DFT results

With optB86b-vdW, we obtain for 1L-SnS2 on polar 1L-Al2Se3 (α-In2Se3 type) (cells: 1×1 on 1×1, strained to fit: polar layer, polar-layer dipole: from away (initial) to toward SnS2 (final)) (remark: not checked against measurements; rough, as the gap is nearly or fully closed) a change in the electrostatic potential step (vacuum above minus below) of 2.860 V, a change in the valence band offset (SnS2's edge minus the polar layer's) of -1.067 eV, a change in the conduction band offset (SnS2's edge minus the polar layer's) of -1.133 eV and a change in the mean electrostatic potential at SnS2's atoms relative to the polar layer's of 1.096 V.